Simulation summary

| Compound | Symmetry | Functional | Compression modulus [GPa] | experiment |
|---|---|---|---|---|
| CuZnS2 | I-42d | r2SCAN meta-GGA | 83 | - |
| V<sub>2</sub>O<sub>5</sub> (vanadium oxide) | P4/n, No. 85 | r2SCAN+D4 | 36 | V2O5 (Pmmn): bulk modulus = 50 GPa |
| TiNi<sub>6</sub>Pt<sub>4</sub>ZnAl<sub>8</sub> | I4/mmm, No. 139 | r2SCAN meta-GGA | 190 | - |
| intermetallic FeNiGa | F-43m, No. 216 | r2SCAN meta-GGA | 139 | - |
| Te3S2O15 | C2/c | r2SCAN+D4 | 40 | - |
| karrooite (MgTi<sub>2</sub>O<sub>5</sub>) | - | r2SCAN+U | 177 | bulk modulus = 158 GPa (karrooite, pseudobrookite type, disordered cations, isothermal, K' fixed at 4, high-pressure X-ray diffraction) |
| LiMg<sub>3</sub>Ti<sub>7</sub>PO<sub>16</sub> | P1, No. 1 | r2SCAN+U | 147 | - |
| Cu<sub>2</sub>O (copper oxide) | C2/m, No. 12 | r2SCAN+U | 57 | Cu2O (Cu2O type, Pn-3m): bulk modulus = 111.96 GPa (adiabatic, Hill average from single-crystal elastic constants, ultrasonic pulse) |
| CsTi<sub>12</sub>Mo<sub>3</sub>C<sub>12</sub>O<sub>6</sub> | P-62m, No. 189 | r2SCAN meta-GGA | 124 | - |
| MgNi<sub>18</sub>In<sub>4</sub>SnN<sub>6</sub> | C2/m, No. 12 | r2SCAN meta-GGA | 200 | - |
| intermetallic Ni<sub>24</sub>Ru<sub>3</sub>OsZn<sub>4</sub> | Amm2, No. 38 | r2SCAN meta-GGA | 204 | - |
| intermetallic V<sub>12</sub>Re<sub>3</sub>Ru | Pm-3m, No. 221 | r2SCAN meta-GGA | 248 | - |
| CsAgCdS2 | Cccm | r2SCAN+rVV10 | 26 | - |
| TiMoGa2Ge2 | P1 | r2SCAN meta-GGA | 144 | - |
| orthorhombic LaInO<sub>3</sub> | Pnma, No. 62 | r2SCAN+rVV10 | 154 | - |
| intermetallic BaAg<sub>2</sub> | P6/mmm, No. 191 | DFT-LDA | 45 | - |